DFT results

At the GGA-PBEsol level, a neutral Sc antisite on the Ir site (ScIr) in Sc2IrCo3 in R-3m (24-atom supercell, elemental reference states) shows a formation energy E_f of 2.29 eV.
According to DFT-LDA, a neutral Ge monovacancy (VGe) (next to 1 C) in Ge3Si8C in Cm (36-atom supercell, elemental reference states) (remark: doubtful: it includes the strain energy of another functional's geometry) has a formation energy E_f of 1.27 eV.
According to BLYP, a neutral Sn monovacancy (VSn) in CrPd6Sn in P4/mmm (32-atom supercell, elemental reference states) (remark: doubtful: it includes the strain energy of another functional's geometry) has a formation energy E_f of 1.18 eV.
According to GGA-PBEsol, a neutral Hf monovacancy (VHf) in HfSnS2 in R-3m (36-atom supercell, elemental reference states) has a formation energy E_f of 3.81 eV.
According to PET-OMat-S (machine-learned potential), a neutral Sc monovacancy (VSc) in Sc3RuRh2Ga3 in P-62m (27-atom supercell, elemental reference states) has a formation energy E_f of 3.06 eV.
According to r²SCAN, a neutral N monovacancy (VN) in Mn2RuC6N6 in P-31m (30-atom supercell, elemental reference states) (remark: doubtful) has a formation energy E_f of 4.52 eV.
At the GGA-PBEsol level, a neutral La monovacancy (VLa) (site 1 of 3) in La5YIn6 in C2/m (24-atom supercell, elemental reference states) (remark: doubtful: it relaxed to a cell whose proportions differ from the given one's by over 8%) shows a formation energy E_f of 1.86 eV.
According to PET-MAD-S 1.6 (machine-learned potential), the neutral S self-interstitial (S_i) in La4Cu4O4SSe3 in P4mm (32-atom supercell, elemental reference states) has a formation energy E_f of 1.54 eV.